Ge_2O≡Ge dangling bond near the Ge(001)/Al2O3 interface, 0.3 Å into the Ge from interface 2, the lower (001) face of Ge against Al2O3, total charge 0, reaction: Ge• + HF → Ge-F + H by r2SCAN+rVV10 (remark: one path at one site in one model; not checked against measurements) → total-energy change from separated reactants to separated products 1.58 eV
Si_2O≡Si dangling bond near the Si(001)/HfSiO4 interface, 0.7 Å into the Si from interface 1, the upper (001) face of Si against HfSiO4, total charge 0, reaction: Si• + H2 → Si-H + H by DFT (r2SCAN) (remark: one path at one site in one model; the same calculation in HSE06 missed its lab check) → total-energy change from separated reactants to separated products 1.10 eV
SiO2 on a Si(001) substrate (model #2), Si dangling bond (backed by three Si, a centre of the Pb family) near the interface, 1.1 Å into the Si from interface 1, total charge 0, reaction: Si• + H2 → Si-H + H by RPBE (remark: one path at one site in one model; the same calculation in HSE06 missed its lab check) → total-energy change from separated reactants to separated products 1.42 eV